Computed values

MgSn3O4 in P4mm, No. 99, under 1 GPa by SCAN -> harmonic mean of the directional hole effective masses 0.985 m_0
YInN2 in P-3m1, No. 164 by DFT-PBE -> harmonic mean of the directional hole effective masses 0.442 m_0
wurtzite GaP in P63mc, No. 186, (0001) biaxial strain, ε∥ = -1.5%, ε⊥ = 0 by TASK -> harmonic mean of the directional hole effective masses 0.306 m_0 [expt.: unstrained GaP (F-43m): hole mass 0.5 m_e (298 K)]
monoclinic AlNbO4, +3.6% [001]/[010] shear strain by DFT-PBEsol (remark: doubtful) -> harmonic mean of the directional hole effective masses 2.818 m_0
BaSrHf2O6 in Amm2 by DFT-PBEsol -> harmonic mean of the directional hole effective masses 0.870 m_0
Zr2GeSiO8 in Cmm2, No. 35 by DFT-PBE -> harmonic mean of the directional hole effective masses 2.166 m_0
SnSi6C7 in R3m, No. 160, (11-20) plane strained biaxially by -1% by GFN1-xTB (tight binding) -> harmonic mean of the directional hole effective masses 1.948 m_0
zinc blende AlAs in F-43m, No. 216, +1.5% [001]/[110] shear strain by DFT (LDA) -> harmonic mean of the directional hole effective masses 0.250 m_0, E(ε) − E(0) 0.851 meV/atom, shear component of the stress tensor 0.801 GPa